Crystal & System & Theory & Remark & Result \\
\hline
gas-phase dissociation Mo(tBu)Cl5⁺ (rearranged) → Mo(tBu)Cl4 + Cl⁺ & - & ωB97M-V//ωB97X-D3(BJ) & not checked against measurements & dissociation energy at 0 K 8.05 eV \\
bare Ru(0001) & (cyclopentadienyl)tris(dimethylamido)hafnium adsorbed on a full inhibitor layer of N,N-dimethylaniline (bound by PhNMe2 → C8H10N* + ½ H2; 1.9 per nm²), less one molecule per cell,, 1.57 nm² cell & transition-state theory on r²SCAN+rVV10 & not checked against measurements; with estimated vibrations & Arrhenius activation energy of molecular desorption (250 °C) 1.30 eV; log10 of the prefactor of molecular desorption in s⁻¹ (250 °C) 19.1; log10 of the rate constant of molecular desorption in s⁻¹ (150 °C) 3.6; log10 of the rate constant of molecular desorption in s⁻¹ (250 °C) 6.6; log10 of the rate constant of molecular desorption in s⁻¹ (350 °C) 8.6 \\
chlorine-passivated Si(100)-2×1 surface with a single Cl on every dimer atom & C atom (in CH2O2; bonded to H and 2 O, and to Si of the surface) of reacted HCOOH (inserted into a surface Si-Si bond), at a coverage of 0.85/nm² & r²SCAN ΔSCF on r²SCAN+rVV10 geometries & other products may be lower & core-level C 1s binding energy (from the vacuum level of the adsorbate-free surface, calibrated to one measured line) 292.48 eV \\
Ce-substituted perovskite SrTiO3 (1 Ce on Ti sites per 4 formula units) & stress-free, space group P1, pseudocubic axes a ≤ b ≤ c, single domain at 0 K and fixed strain & DFT-PBEsol & the same calculation in r2SCAN+rVV10 missed its lab check; the cell is polar, so this may be a frozen ferroelectric's response; omits the quantum motion that keeps real SrTiO3 non-polar & lowest principal static permittivity 30.1; middle principal static permittivity 47.3; highest principal static permittivity 53.3 \\